Simulation summary

tetragonal ordered PbHf$_{0.5}$Ti$_{0.5}$O$_3$ (I4/m) | RPBE | mean atomic volume 13.7 Å³ per atom
trigonal ordered W$_{0.5}$Mo$_{0.5}$S$_{0.5}$Te$_{1.5}$ (P3m1) | B3PW91 (remark: doubtful: the step to a band edge, which was taken from another method's bands, may not hold here) | theoretical E$_{gap}$ 0.99 eV
monoclinic MgPdTe$_4$ (P2$_1$/c), (010) biaxial strain, ε = -1% | GGA-PBEsol | distance from Te to its farthest first-shell neighbor 2.956 Å | relative change in the (010) interplanar spacing 1.066 %
trigonal ordered Cd$_{0.5}$Hg$_{0.5}$S$_{0.5}$Te$_{0.5}$ (P3m1), (0001) biaxial strain, ε = +1.6% | GGA-PBEsol | theoretical E$_{gap}$ 0.00 eV